Simulation summary

According to DFT (PBEsol), CdBa2C3N6 (C2/m) (remark: doubtful: the cell and its end members may not have kept one structure) has an alloy formation enthalpy from the R-3m parent compounds CdCN2 and BaCN2 of 20.40 meV/atom.
At the BEEF-vdW level, Cd2BaC3N6 (C2/m) shows an alloy formation enthalpy from the R-3m parent compounds CdCN2 and BaCN2 of 12.21 meV/atom.